First-principles data

When electron-impact ion-pair formation from gas-phase RuF(CO)3 producing RuF(CO)2⁻ and CO⁺ is calculated with B2GP-PLYP-D3(BJ)//ωB97X-D3(BJ) (remark: not checked against measurements), the thermochemical threshold energy at 0 K is 12.13 eV.

When the gas-phase dissociative electron attachment e⁻ + nBuSH → CH3CH2CH2CHSH⁻ + H (parent molecule: 1-butanethiol) is calculated with B2GP-PLYP-D3(BJ)//ωB97X-D3(BJ) (remark: not checked against measurements), the thermochemical threshold energy at 0 K is 3.33 eV.

When the gas-phase dissociative ionization e⁻ + BCl2(OMe) → BCl2 + OCH3⁺ (rearranged) + 2 e⁻ is calculated with PBE0-D3(BJ)//ωB97X-D3(BJ) (remark: not checked against measurements), the thermochemical threshold energy at 0 K is 12.94 eV.

We ran PBE0-D3(BJ)//ωB97X-D3(BJ) on the gas-phase dissociative ionization e⁻ + ZnEt2(NHMe2) → ZnEt(NHMe2)⁺ + C2H5 + 2 e⁻ (remark: not checked against measurements) and found that its thermochemical threshold energy at 0 K is 7.48 eV.